reaction Mo(CH3NCH2)(N(CH3)2)3* → Mo(N(CH3)2)3* + CH3NCH2* on Mo(110); harmonic transition-state theory on r2SCAN+rVV10//rev-vdW-DF2 (remark: the same calculation in rev-vdW-DF2 missed its lab check on barriers); lg(k_fwd/s⁻¹) at 200 °C 8.4; lg(k_fwd/s⁻¹) at 300 °C 9.3; lg(k_fwd/s⁻¹) at 400 °C 10.0; log10 of the reverse rate coefficient in s⁻¹ per surface site at 300 °C, for unit coverages of the reacting species -1.6
Ge-I, substitutional Pd, neutral, defect concentration 1 × 10²⁰ cm⁻³; PBEsol (partly with r2SCAN force constants) + T-matrix and Boltzmann transport (remark: the same calculation in r2SCAN missed its lab check; the change in the bonds probably reaches beyond the atoms calculated; rough, as its electronic state depends on the k-points; the host's gap nearly or wholly closes in this functional; rough, as an atom is too loosely held to be harmonic; the force constants are rough); κL (300 K, defect mass perturbation only) 46.7 W/mK; κL (300 K, defect IFC perturbation only) 15.5 W/mK
amorphous In-Ga-O with In:Ga = 2:1, O atom (bonded to 3 In and 1 Ga at 1.94 to 2.44 Å), defect-free quenched configuration #2; r2SCAN (remark: such values missed their lab check; a learned potential made the glass); ¹⁷O quadrupole coupling constant (C_Q) 3.56 MHz; quadrupolar asymmetry 0.68
surface reaction Zn(C2H5)2F(ads) + RuOF3(ads) → RuO(C2H5)F3(ads) + Zn(C2H5)F(ads) on Ru(0001); r2SCAN+rVV10//rev-vdW-DF2 (remark: the same calculation in rev-vdW-DF2 missed its lab check; further bonds break past the saddle); ΔE‡ from the separately adsorbed reactants 0.86 eV
amorphous InGaZnO_x (In/Ga/Zn molar ratio 3/1/1), H atom (neighbours Zn at 1.70 Å (which has 3 O), Zn at 1.87 Å (4 O); nearest O at 2.67 and 2.73 Å) at an O vacancy holding two H (charge 0; as two H on metals; the missing O was bonded to 1 In and 3 Zn; nearest metals Zn at 1.9 Å, Zn at 2.1 Å, In at 2.1 Å, Zn at 2.8 Å and Zn at 3.3 Å); LAK on r2SCAN geometries (remark: such values missed their lab check, which had only other elements; a learned potential made the glass); ²H QCC (C_Q) 0.061 MHz; quadrupolar asymmetry 0.17
β-Si3N4, complex of an O interstitial defect and Al replacing Si, charge +1, spin 1, about C1 symmetry, nucleus: N with 2 Si at 1.73 to 1.75 Å and 1 Al at 1.83 Å, 3.0 Å from the atom with the most spin; r2SCAN on HSE06 geometries (remark: in a test radical the isotropic part was over 25% off the all-electron value); ¹⁴N isotropic hyperfine coupling constant 13.1 MHz; ¹⁴N dipolar HFCC A_dip (A∥ = A_iso + 2A_dip) 10.4 MHz
the gas-phase reaction Hf(CH3)2Cp2 + SiH(OSiH3)3 → Hf(Si(OSiH3)3)(CH3)Cp2 + CH4, second reactant: a molecular model of a hydride; surface modeled: silica; ωB97M-V//ωB97X-D3(BJ) (remark: not checked against measurements); enthalpy of the singlet transition state relative to the separated reactants at 298 K 114.4 kJ/mol
S adatom on freestanding monolayer 1T-HfS2; r2SCAN+rVV10 (remark: not checked against measurements); binding energy of the free neutral atom to the sheet (positive if bound) 2.10 eV